GLLB-SC gives a free-standing 2D crystal of MoSe2 (two layers, turned 180°, Se over Mo) a calculated band gap of 1.68 eV. GGA-PBEsol predicts that CeHfO4 (P4/mmm) (1 + 1 superlattice) has a calculated band gap of 1.92 eV. HSE predicts that Hg2SeTe (P3m1) has a calculated band gap of 0.00 eV. HSE06@PBE predicts that YAlN2 (P3m1) has a calculated band gap of 2.90 eV. GGA-PBE predicts that TiTaMo (Imma) has a calculated band gap of 0.00 eV. WC gives a free-standing 2D crystal of VTe2 (two layers, turned 180°, Te over V) a calculated band gap of 0.00 eV. PBE+D3 predicts that a free-standing 2D crystal of Sb2SeTe2 (two layers, turned 180°, Te over Se) has a calculated band gap of 0.33 eV. HSE06@PBE gives SrO2 (I4/mmm) a calculated band gap of 4.83 eV.